DFT results

We ran r2SCAN+D3(BJ) on CuClI (P$\bar{1}$, No. 2) ([100] axis strained uniaxially by +1.5%) and found that its first-shell Cl bond distance (max.) is 2.307 Å and its mean transverse normal strain is -0.296 %.